Calculated properties

Li3Al2H9 [P63/m] was studied in r2SCAN+rVV10, where its volume per atom equals 13.4 A^3/atom. Within DFT (r2SCAN), Mg1 Nb2 O10 Pb2 [No. 136] is found to have a volume per atom of 12.4 A^3/atom.